amorphous Si90Ba10 oxide by DFT-r2SCAN (remark: a learned potential made the glass) => static dielectric constant 5.06
amorphous Pb46Ga40Te14 oxide by r²SCAN with HSE06's shift (remark: a learned potential made the glass) => n(633 nm) 2.173